{"formula": "TiCoNiSi6", "sg": "P3m1", "case": "at 7.5 GPa", "xc": "DFT-PBE", "average volume per atom [Å^3/atom]": 13.6}
{"formula": "ScZrGa2", "sg": "Pmmm", "case": "+1% biaxial strain in the (001) plane", "xc": "DFT-PBEsol", "d_max from Sc to its first coordination shell [angstrom]": 3.074, "(001) out-of-plane strain [%]": -1.143}